Relaxed structures from a DFT study of the etch step (*Si)2(*SiCl)GeCl + HCl(g) → (*Si)(*SiCl)GeCl2 + *SiH (HCl breaking the Ge-Si back bond) on Si0.5Ge0.5(100)-(2×1), with one Cl on each dimer atom

They can include metastable forms, forms that only their symmetry keeps from distorting, and reference structures, such as a clean host or a free molecule. Many lattices were held, and may come from another functional. Learned potentials proposed many of the starting structures, and made any amorphous part.

A slab (9 Cl, 28 Ge, 17 H and 28 Si atoms), relaxed in r2SCAN+rVV10 with the first 32 atoms held:
82
Lattice="11.0667 0 0 0 11.0667 0 0 0 27.5" pbc="T T F"
H 3.596 0.844 6.008
H 9.13 0.837 6.005
H 4.705 1.918 6.013
H 10.255 1.961 6.027
H 0.814 3.578 6.035
H 6.37 3.603 6.013
H 1.926 4.693 6.019
H 7.489 4.716 6.039
H 9.122 6.337 6.039
H 3.593 6.367 6
H 4.722 7.495 6.027
H 10.248 7.492 6.04
H 0.82 9.111 6.042
H 6.348 9.117 6.04
H 1.931 10.231 6.012
H 7.464 10.232 6.009
Ge 2.767 0 6.954
Ge 8.3 0 6.954
Si 0 2.767 6.954
Ge 5.533 2.767 6.954
Ge 2.767 5.533 6.954
Si 8.3 5.533 6.954
Si 0 8.3 6.954
Si 5.533 8.3 6.954
Si 1.383 1.383 8.337
Ge 6.917 1.383 8.337
Si 4.15 4.15 8.337
Ge 9.683 4.15 8.337
Si 1.383 6.917 8.337
Si 6.917 6.917 8.337
Ge 4.15 9.683 8.337
Ge 9.683 9.683 8.337
Si 2.727 2.801 9.665
Si 0.042 5.519 9.698
Ge 5.536 5.542 9.721
Ge 2.759 8.284 9.741
Si 8.249 8.298 9.685
Si 5.547 11.038 9.715
Ge 0.008 0.039 9.759
Ge 8.325 2.751 9.784
Ge 4.108 1.366 10.991
Ge 9.645 6.897 10.997
Si 1.372 4.132 11.103
Si 6.94 4.184 11.071
Si 1.413 9.705 11.074
Si 9.704 1.389 11.207
Ge 4.186 6.949 11.225
Ge 6.881 9.638 11.176
Ge 5.538 2.772 12.347
Si 8.254 5.564 12.414
Ge 11.05 8.325 12.361
Si 2.786 11.037 12.414
Si 0.034 2.762 12.517
Ge 2.738 5.515 12.567
Ge 8.323 11.035 12.603
Si 5.533 8.31 12.722
Si 1.405 1.303 13.782
Ge 9.674 4.215 13.817
Ge 6.819 1.393 13.901
Ge 4.213 4.108 13.897
Ge 1.31 6.976 13.905
Si 9.754 9.612 13.897
Si 6.973 6.85 13.973
Si 4.093 9.776 13.97
Ge 3.203 2.235 15.067
Ge 7.824 3.259 15.092
Si 6.074 4.98 15.115
Si 10.603 5.979 15.121
Ge 8.904 7.738 15.145
Ge 2.159 8.91 15.138
Si 0.425 10.655 15.055
Si 4.972 0.552 15.155
Cl 5.54 8.425 16.583
Cl 10.99 0.196 16.941
H 5.395 7.177 16.925
Cl 0.009 5.398 17.018
Cl 5.456 0.44 17.143
Cl 2.623 2.757 17.09
Cl 8.362 2.82 17.145
Cl 5.577 5.146 17.132
Cl 8.771 8.23 17.249
Cl 2.277 8.415 17.25

A slab (9 Cl, 28 Ge, 17 H and 28 Si atoms), relaxed in r2SCAN+rVV10 with the first 32 atoms held:
82
Lattice="11.0667 0 0 0 11.0667 0 0 0 27.5" pbc="T T F"
H 3.596 0.844 6.008
H 9.13 0.837 6.005
H 4.705 1.918 6.013
H 10.255 1.961 6.027
H 0.814 3.578 6.035
H 6.37 3.603 6.013
H 1.926 4.693 6.019
H 7.489 4.716 6.039
H 9.122 6.337 6.039
H 3.593 6.367 6
H 4.722 7.495 6.027
H 10.248 7.492 6.04
H 0.82 9.111 6.042
H 6.348 9.117 6.04
H 1.931 10.231 6.012
H 7.464 10.232 6.009
Ge 2.767 0 6.954
Ge 8.3 0 6.954
Si 0 2.767 6.954
Ge 5.533 2.767 6.954
Ge 2.767 5.533 6.954
Si 8.3 5.533 6.954
Si 0 8.3 6.954
Si 5.533 8.3 6.954
Si 1.383 1.383 8.337
Ge 6.917 1.383 8.337
Si 4.15 4.15 8.337
Ge 9.683 4.15 8.337
Si 1.383 6.917 8.337
Si 6.917 6.917 8.337
Ge 4.15 9.683 8.337
Ge 9.683 9.683 8.337
Si 2.729 2.8 9.663
Si 0.047 5.518 9.699
Ge 5.543 5.526 9.72
Ge 2.748 8.288 9.741
Si 8.256 8.307 9.681
Si 5.554 11.047 9.714
Ge 11.061 0.045 9.762
Ge 8.335 2.734 9.785
Ge 4.124 1.382 10.992
Ge 9.66 6.913 10.992
Si 1.359 4.11 11.103
Si 6.94 4.148 11.07
Si 1.387 9.706 11.072
Si 9.7 1.382 11.236
Ge 4.177 6.933 11.198
Ge 6.931 9.685 11.172
Ge 5.566 2.742 12.396
Si 8.282 5.538 12.362
Ge 11.023 8.352 12.402
Si 2.768 11.057 12.371
Ge 2.733 5.484 12.539
Si 0.028 2.745 12.554
Si 5.558 8.326 12.618
Ge 8.343 11.062 12.7
Si 1.424 1.284 13.819
Ge 9.648 4.21 13.844
Si 6.974 6.853 13.826
Si 4.123 9.778 13.826
Ge 4.214 4.111 13.887
Ge 1.309 6.942 13.86
Ge 6.826 1.408 14.048
Si 9.789 9.647 14.028
Ge 2.305 8.809 15.043
Ge 3.231 2.235 15.083
Si 5.995 5.136 15.094
Si 10.608 5.984 15.117
Ge 8.857 7.691 15.076
Si 0.594 10.57 15.133
Si 4.923 0.463 15.17
Ge 7.735 3.404 15.156
Cl 8.339 0.125 16.71
Cl 0.049 5.528 17.038
Cl 5.454 5.657 16.994
H 8.224 9.915 16.986
Cl 2.697 2.843 17.094
Cl 2.802 8.211 17.068
Cl 5.054 10.995 17.139
Cl 0.52 11.054 17.118
Cl 8.282 7.896 17.198
Cl 8.271 3.282 17.255

A slab (9 Cl, 28 Ge, 17 H and 28 Si atoms), relaxed in r2SCAN+rVV10 with the first 32 atoms held:
82
Lattice="11.0667 0 0 0 11.0667 0 0 0 27.5" pbc="T T F"
H 3.596 0.844 6.008
H 9.13 0.837 6.005
H 4.705 1.918 6.013
H 10.255 1.961 6.027
H 0.814 3.578 6.035
H 6.37 3.603 6.013
H 1.926 4.693 6.019
H 7.489 4.716 6.039
H 9.122 6.337 6.039
H 3.593 6.367 6
H 4.722 7.495 6.027
H 10.248 7.492 6.04
H 0.82 9.111 6.042
H 6.348 9.117 6.04
H 1.931 10.231 6.012
H 7.464 10.232 6.009
Ge 2.767 0 6.954
Ge 8.3 0 6.954
Si 0 2.767 6.954
Ge 5.533 2.767 6.954
Ge 2.767 5.533 6.954
Si 8.3 5.533 6.954
Si 0 8.3 6.954
Si 5.533 8.3 6.954
Si 1.383 1.383 8.337
Ge 6.917 1.383 8.337
Si 4.15 4.15 8.337
Ge 9.683 4.15 8.337
Si 1.383 6.917 8.337
Si 6.917 6.917 8.337
Ge 4.15 9.683 8.337
Ge 9.683 9.683 8.337
Si 2.721 2.807 9.666
Si 0.05 5.513 9.7
Ge 5.536 5.534 9.722
Ge 2.753 8.282 9.74
Si 8.256 8.299 9.682
Si 5.545 11.048 9.713
Ge 0.002 0.044 9.761
Ge 8.331 2.744 9.785
Ge 4.108 1.382 10.988
Ge 9.659 6.897 10.991
Si 1.363 4.122 11.122
Si 6.936 4.165 11.07
Si 1.399 9.702 11.067
Si 9.714 1.401 11.223
Ge 4.157 6.919 11.218
Ge 6.902 9.662 11.161
Ge 5.532 2.773 12.374
Si 8.278 5.539 12.383
Ge 11.051 8.321 12.375
Si 2.765 11.054 12.382
Si 0.035 2.761 12.57
Ge 2.72 5.487 12.599
Si 5.532 8.306 12.638
Ge 8.334 11.06 12.62
Si 1.427 1.287 13.831
Ge 6.824 1.409 13.936
Ge 4.21 4.092 13.944
Ge 9.652 4.222 13.874
Si 6.957 6.84 13.852
Ge 1.289 6.959 13.933
Si 9.768 9.628 13.906
Si 4.098 9.766 13.852
Si 5.007 0.436 15.141
Ge 3.26 2.174 15.126
Ge 7.756 3.319 15.143
Si 6.032 5.089 15.131
Ge 8.803 7.773 15.082
Ge 2.247 8.875 15.106
Si 0.475 10.602 15.093
Si 10.541 6.032 15.164
Cl 11.047 0.059 17.006
Cl 5.547 5.624 17.047
Cl 10.994 5.555 17.096
Cl 8.276 8.323 17.121
Cl 2.786 8.397 17.148
Cl 5.487 10.982 17.058
Cl 2.697 2.681 17.155
Cl 8.262 2.83 17.191
H 6.126 8.134 18.523
Cl 5.546 8.236 19.664

A slab (9 Cl, 28 Ge, 17 H and 28 Si atoms), relaxed in r2SCAN+rVV10 with the first 32 atoms held:
82
Lattice="11.0667 0 0 0 11.0667 0 0 0 27.5" pbc="T T F"
H 3.596 0.844 6.008
H 9.13 0.837 6.005
H 4.705 1.918 6.013
H 10.255 1.961 6.027
H 0.814 3.578 6.035
H 6.37 3.603 6.013
H 1.926 4.693 6.019
H 7.489 4.716 6.039
H 9.122 6.337 6.039
H 3.593 6.367 6
H 4.722 7.495 6.027
H 10.248 7.492 6.04
H 0.82 9.111 6.042
H 6.348 9.117 6.04
H 1.931 10.231 6.012
H 7.464 10.232 6.009
Ge 2.767 0 6.954
Ge 8.3 0 6.954
Si 0 2.767 6.954
Ge 5.533 2.767 6.954
Ge 2.767 5.533 6.954
Si 8.3 5.533 6.954
Si 0 8.3 6.954
Si 5.533 8.3 6.954
Si 1.383 1.383 8.337
Ge 6.917 1.383 8.337
Si 4.15 4.15 8.337
Ge 9.683 4.15 8.337
Si 1.383 6.917 8.337
Si 6.917 6.917 8.337
Ge 4.15 9.683 8.337
Ge 9.683 9.683 8.337
Si 2.712 2.809 9.665
Si 0.034 5.518 9.705
Ge 5.542 5.533 9.729
Ge 2.777 8.271 9.746
Si 8.255 8.291 9.69
Si 5.549 11.028 9.71
Ge 0.005 0.045 9.752
Ge 8.318 2.778 9.776
Ge 4.102 1.363 10.957
Ge 9.636 6.884 11.023
Si 1.413 9.698 11.044
Si 1.349 4.132 11.123
Si 6.941 4.189 11.105
Si 9.722 1.445 11.172
Ge 6.906 9.646 11.178
Ge 4.195 6.916 11.254
Ge 5.514 2.749 12.33
Ge 11.055 8.335 12.342
Si 2.775 11.038 12.367
Ge 8.336 0.066 12.532
Si 8.277 5.546 12.482
Si 0.026 2.762 12.573
Ge 2.704 5.494 12.596
Si 5.586 8.279 12.728
Si 1.42 1.264 13.804
Si 9.787 9.735 13.77
Ge 6.809 1.401 13.888
Ge 4.151 4.016 13.882
Ge 9.629 4.172 13.939
Ge 1.265 6.987 13.916
Si 4.089 9.74 13.851
Si 6.955 6.76 14.044
H 8.839 8.771 14.374
Si 5.015 0.402 15.105
Ge 3.255 2.113 15.113
Ge 2.217 8.89 15.112
Si 0.455 10.618 15.082
Ge 7.688 3.252 15.199
Si 5.878 4.992 15.162
Si 10.688 5.891 15.24
Ge 8.626 7.077 15.878
Cl 0.529 5.157 16.918
Cl 4.952 5.603 16.888
Cl 0.065 0.196 16.978
Cl 8.625 8.932 16.997
Cl 5.491 10.923 17.014
Cl 8.217 2.397 17.119
Cl 2.84 2.527 17.197
Cl 2.661 8.46 17.188
Cl 8.164 5.725 17.526

A slab (9 Cl, 28 Ge, 17 H and 28 Si atoms), relaxed in r2SCAN+rVV10 with the first 32 atoms held:
82
Lattice="11.0667 0 0 0 11.0667 0 0 0 27.5" pbc="T T F"
H 3.596 0.844 6.008
H 9.13 0.837 6.006
H 4.704 1.918 6.013
H 10.255 1.961 6.027
H 0.814 3.578 6.035
H 6.37 3.603 6.013
H 1.926 4.693 6.019
H 7.489 4.716 6.039
H 9.122 6.337 6.039
H 3.593 6.368 6
H 4.722 7.494 6.027
H 10.248 7.492 6.04
H 0.82 9.111 6.042
H 6.348 9.117 6.04
H 1.931 10.231 6.012
H 7.464 10.232 6.009
Ge 2.767 0 6.954
Ge 8.3 0 6.954
Si 0 2.767 6.954
Ge 5.533 2.767 6.954
Ge 2.767 5.533 6.954
Si 8.3 5.533 6.954
Si 0 8.3 6.954
Si 5.533 8.3 6.954
Si 1.383 1.383 8.337
Ge 6.917 1.383 8.337
Si 4.15 4.15 8.337
Ge 9.683 4.15 8.337
Si 1.383 6.917 8.337
Si 6.917 6.917 8.337
Ge 4.15 9.683 8.337
Ge 9.683 9.683 8.337
Si 2.72 2.814 9.664
Si 0.045 5.528 9.706
Ge 5.535 5.531 9.711
Ge 2.719 8.298 9.732
Si 8.263 8.301 9.688
Si 5.564 11.043 9.71
Ge 0.003 0.038 9.771
Ge 8.345 2.717 9.79
Ge 4.123 1.383 10.96
Si 6.942 4.149 11.039
Ge 9.667 6.917 11.019
Si 1.357 4.137 11.122
Si 1.377 9.699 11.107
Ge 4.121 6.92 11.163
Ge 6.919 9.66 11.177
Si 9.723 1.369 11.261
Ge 5.552 2.763 12.347
Si 8.255 5.538 12.349
Si 2.784 0.012 12.358
Ge 11.042 8.318 12.472
Si 0.033 2.785 12.571
Ge 2.73 5.502 12.595
Si 5.466 8.307 12.563
Ge 8.363 11.01 12.71
Si 6.868 6.834 13.734
Si 1.502 1.361 13.793
Si 4.113 9.794 13.82
Ge 6.856 1.435 13.93
Ge 4.253 4.115 13.904
Ge 9.627 4.258 13.854
Ge 1.35 6.983 13.993
Si 9.859 9.644 14.085
H 7.859 7.766 14.33
Si 5.05 0.452 15.109
Ge 3.335 2.206 15.11
Ge 7.751 3.357 15.149
Si 6.031 5.121 15.132
Si 0.576 10.754 15.119
Si 10.688 5.897 15.236
Ge 2.313 8.942 15.156
Ge 9.528 7.972 15.885
Cl 11.056 0.607 16.855
Cl 0.311 4.951 16.912
Cl 5.409 5.508 17.036
Cl 7.664 8.037 16.983
Cl 5.565 11.06 17.03
Cl 3.177 8.408 17.072
Cl 2.917 2.619 17.194
Cl 8.211 2.926 17.221
Cl 10.904 8.42 17.514
